crystal  case  method  remark  result
a shorted capacitor of wurtzite ZnO (0001) between N-ended ZrN(111) electrodes  8 cation planes thick, rock-salt ZrN strained to fit the film, abrupt single-domain model  PBEsol on r2SCAN+rVV10 geometries  the same calculation in r2SCAN+rVV10 missed its lab check; carriers spilled into the film in r2SCAN+rVV10, so barriers and fields reflect a pinned band edge, not the interface; includes any change in the interface's bonding  change in electron barrier height on polarisation reversal (pointing away from the electrode minus towards it) 1.17 eV
the reaction HCHO* → HCO* + H* on Ru(0001) precovered with 1.9 (Cp) per nm²  1.59 nm² cell  harmonic transition-state theory on r2SCAN+rVV10//rev-vdW-DF2  the same calculation in rev-vdW-DF2 missed its lab check on clean surfaces' barriers; may be too fast, as any rise to the separated fragments isn't counted; a reactant or product has no intact minimum  log10 of the forward rate coefficient in s⁻¹ at 200 °C 11.0; log10 of the forward rate coefficient in s⁻¹ at 300 °C 11.4; log10 of the forward rate coefficient in s⁻¹ at 400 °C 11.6
MgO  N–Ti defect pair (N_O–Ti_Mg), charge +2, spin 1/2, about C2v symmetry, nucleus: Mg with 5 O at 2.06 to 2.10 Å and 1 N at 2.25 Å, 2.25 Å from the atom with the most spin  PBEsol on HSE06 geometries  -  ²⁵Mg quadrupolar coupling constant C_Q 0.42 MHz; net spin within the atom's Voronoi cell -0.003 electrons
gas-phase dissociation Cu(OH)(iPr-amd)⁻ (rearranged) → Cu(OH)⁻ + iPr-amd  iPr-amd: N,N'-diisopropylacetamidinato  ωB97M-V//ωB97X-D3(BJ)  not checked against measurements; the double hybrid and the other functionals disagree  dissociation energy at 0 K 4.15 eV